NaCl-type MgO–BeO superlattice with (110) orientation, 3 and 1 cation planes in turn, stress-free, space group Pm, pseudocubic axes a ≤ b, single domain at 0 K and fixed strain | r2SCAN+rVV10 with PBEsol's Born charges and ε∞ (remark: not checked against measurements; r2SCAN+rVV10 misses the rise in permittivity seen in real (Be,Mg)O films) | min. principal dielectric constant (static) 8.09 | intermediate principal component of the diagonalized static dielectric tensor 8.59 | static dielectric constant εs (largest principal component) 10.4